Q: What does PBEsol give for L10 CoNi [P4/mmm] (remark: without LO-TO splitting)?
A: The ω<sub>max</sub>(Γ) is 281 cm^-1.

Q: What does PBE give for an isolated sheet of GaAsP<sub>2</sub> (+0.75% uniaxial strain along the shortest lattice vector)?
A: The resulting in-plane strain in the transverse direction is -0.176 %.

Q: What does PBEsol give for Li<sub>2</sub>Cu<sub>2</sub>SeTe [P4mm, #99]?
A: The ΔE<sub>f</sub> is -0.59 eV/atom.

Task: estimate the MACE-MPA-0 (machine-learned potential) result for Hf2VSiO8 [P-4m2] (at 1.5 GPa).
Answer: cell volume per atom 10.3 Å^3/atom

Task: estimate the PBEsol+D3 result for a sheet of BiSbTe3.
Answer: average in-plane Young's modulus of the sheet 61.17 N/m

Task: estimate the Stillinger-Weber (force field) result for HgCd<sub>7</sub>S<sub>6</sub>Se<sub>2</sub> [Cm, #8].
Answer: cell volume per atom 25.6 Å^3/atom

Q: What does MACE-MPA-0 (machine-learned potential) give for the tin phosphide Sn<sub>2</sub>P [I4<sub>1</sub>/amd, #141]?
A: The Hill shear modulus is 21.36 GPa, the VRH Young's modulus is 56.19 GPa, the C<sub>11</sub> is 110.2 GPa, the C<sub>12</sub> is 13.84 GPa, the C<sub>13</sub> is 27.69 GPa and the C<sub>33</sub> is 97.22 GPa.

Task: estimate the PET-OMAD-S (machine-learned potential) result for the La-Au compound LaAu [Pm-3m, #221].
Answer: cell volume per atom 25.9 Å^3/atom